Task: estimate the r2SCAN result for MgAl2GeP4 (space group Pmn21).
Answer: crystallographic density D_x 2.68 g/cm3, decomposition energy (negative if stable) 10 meV/atom and crystal binding energy relative to isolated atoms 3.86 eV per atom

Q: What does a learned potential give for LiMgCuAl (space group F-43m)?
A: The ΔE from this crystal to the lowest-energy alternative found by structure search (both optimized with a machine-learned interatomic potential) is 22 meV/atom.

Task: estimate the r2SCAN+U+rVV10 result for Mn13Ge2I24 (space group P-1).
Answer: bulk modulus 18 GPa

Q: What does HSE06 give for Sn2ClF5 (space group P1)?
A: The theoretical direct gap E_g^dir is 4.55 eV.

Q: What does r2SCAN+rVV10 give for CoTe3 (space group P2/m)?
A: The crystallographic density D_x is 7.47 g/cm3, the decomposition energy (negative if stable) is 55 meV/atom, the crystal binding energy relative to isolated atoms is 3.21 eV per atom and the electronic density of states at the Fermi level N(E_F) is 0.46 per eV per atom.

Q: What does r2SCAN give for RbHf2NbN4 (space group P63mc)?
A: The crystallographic density D_x is 9.23 g/cm3, the decomposition energy (negative if stable) is 108 meV/atom, the crystal binding energy relative to isolated atoms is 6.27 eV per atom and the electronic density of states at the Fermi level N(E_F) is 0.15 per eV per atom.

Q: What does r2SCAN give for the (110) surface of GaN (space group Pm-3n)?
A: The surface formation energy is 1.22 J/m2.

Task: estimate the r2SCAN+U result for K2CuNiO4 (space group Pmn21).
Answer: maximum magnetic moment on an individual atom 0.87 μB, μ_0M_s 0.00 T and lowest energy among non-FM spin configurations, referenced to FM -1 meV per magnetic atom

Task: estimate the an optimally tuned hybrid with spin-orbit coupling result for CsY2CuSe4 (space group Cmcm).
Answer: theoretical band gap 2.30 eV

Q: What does HSE06 give for Bi2Al4O9 (space group Pbam)?
A: The theoretical direct gap E_g^dir is 4.19 eV, the crystallographic density D_x is 6.21 g/cm3 and the decomposition energy (negative if stable) is -27 meV/atom.
In the lab, it shows a density of 6220 kg/m³.

Q: What does r2SCAN give for Ti2TaC2Sb2 (space group R-3m)?
A: The crystallographic density D_x is 7.62 g/cm3, the crystal binding energy relative to isolated atoms is 6.07 eV per atom and the electronic density of states at the Fermi level N(E_F) is 0.491 per eV per atom.

Q: What does r2SCAN+rVV10 give for Cd4TeS3 (space group R3m)?
A: The bulk modulus is 56 GPa.